First-principles data

When LaY2Al3 [P4/mmm] is calculated with r²SCAN, the elastic constant C11 is 78.6 GPa, the elastic constant C12 is 50.0 GPa, the elastic constant C13 is 49.9 GPa, the elastic constant C33 is 82.7 GPa, the elastic constant C44 is 61.8 GPa and the elastic constant C66 is 64.8 GPa.
We ran r²SCAN on ZnTa2(P2O7)3 [P21/c] and found that its elastic constant C46 is 4.4 GPa.
We ran r²SCAN on Er3Au3Sb4 [I-43d] and found that its elastic constant C11 is 147 GPa, its elastic constant C12 is 61.4 GPa and its elastic constant C44 is 44.1 GPa.
We ran r²SCAN on Pt2CuB [Cmcm] and found that its elastic constant C11 is 284 GPa, its elastic constant C12 is 229 GPa, its elastic constant C13 is 155 GPa, its elastic constant C22 is 246 GPa, its elastic constant C23 is 186 GPa and its elastic constant C33 is 463 GPa.
We ran r2SCAN+rVV10 on PdTaF6 [C2/m] and found that its elastic constant C44 is 20.8 GPa, its elastic constant C55 is 18.5 GPa, its elastic constant C66 is 19.2 GPa, its elastic constant C15 is -1.6 GPa, its elastic constant C25 is -23.2 GPa and its elastic constant C35 is -6.9 GPa.
We ran r2SCAN+rVV10 on ordered Ba0.2Ca0.8Se [C2/m] and found that its elastic constant C11 is 85.1 GPa, its elastic constant C12 is 36.1 GPa, its elastic constant C13 is 29.3 GPa, its elastic constant C22 is 89.9 GPa, its elastic constant C23 is 22.9 GPa and its elastic constant C33 is 95.7 GPa.
We ran r2SCAN+rVV10 on CsKPdBr4 [Pmmm] and found that its elastic constant C11 is 19.9 GPa, its elastic constant C12 is 7.1 GPa, its elastic constant C13 is 10.7 GPa, its elastic constant C22 is 31.4 GPa, its elastic constant C23 is 5.2 GPa and its elastic constant C33 is 22.6 GPa.
We ran r²SCAN on Tm2O3 [C2/m] and found that its elastic constant C11 is 228 GPa, its elastic constant C12 is 141 GPa, its elastic constant C13 is 102 GPa, its elastic constant C22 is 308 GPa, its elastic constant C23 is 103 GPa and its elastic constant C33 is 344 GPa.
We ran r²SCAN on Cr3Rh5 [Cmmm] and found that its elastic constant C11 is 320 GPa, its elastic constant C12 is 162 GPa, its elastic constant C13 is 155 GPa, its elastic constant C22 is 319 GPa, its elastic constant C23 is 139 GPa and its elastic constant C33 is 319 GPa.
When Mn(BF4)2 [C2/m] is calculated with r2SCAN+U+rVV10 (remark: elastically unstable), the elastic constant C11 is 53.7 GPa, the elastic constant C12 is 11.5 GPa, the elastic constant C13 is 28.5 GPa, the elastic constant C22 is 26.7 GPa, the elastic constant C23 is 25.5 GPa and the elastic constant C33 is 107 GPa.
We ran r2SCAN+rVV10 on Sr4RhCuZn2 [P-6m2] and found that its elastic constant C11 is 56.6 GPa, its elastic constant C12 is 30.0 GPa, its elastic constant C13 is 11.7 GPa, its elastic constant C33 is 33.8 GPa and its elastic constant C44 is 5.3 GPa.
We ran r2SCAN+rVV10 on GaPSe4 [P21/c] and found that its elastic constant C11 is 21.6 GPa, its elastic constant C12 is 11.0 GPa, its elastic constant C13 is 20.1 GPa, its elastic constant C22 is 22.5 GPa, its elastic constant C23 is 15.9 GPa and its elastic constant C33 is 25.9 GPa.
We ran r2SCAN+rVV10 on C10H6CuN6O8 [P-1] and found that its elastic constant C24 is -6.5 GPa, its elastic constant C25 is -4.6 GPa, its elastic constant C26 is -4.2 GPa, its elastic constant C34 is -7.1 GPa, its elastic constant C35 is 16.6 GPa and its elastic constant C36 is 5.2 GPa.
When ZnN4H8Te [P21] is calculated with r2SCAN+rVV10, the elastic constant C46 is -0.4 GPa.
We ran r²SCAN on BaMoTeO5F2 [P21/c] and found that its elastic constant C11 is 49.0 GPa, its elastic constant C12 is 26.5 GPa, its elastic constant C13 is 26.4 GPa, its elastic constant C22 is 49.5 GPa, its elastic constant C23 is 36.1 GPa and its elastic constant C33 is 116 GPa.
When Cr6GaSi [Pm-3] is calculated with r²SCAN, the elastic constant C11 is 261 GPa, the elastic constant C12 is 10.2 GPa and the elastic constant C44 is 115 GPa.